Simulation summary

1. LaY(BO3)2 in R-3: PBEsol, at the ground state's structure predicted Ce³⁺ 5d level position below the host CBM 0.92 eV
2. Rb2GdLuO4 in P2/m: PBEsol, at the ground state's structure predicted Ce³⁺ 5d level position below the host CBM 0.16 eV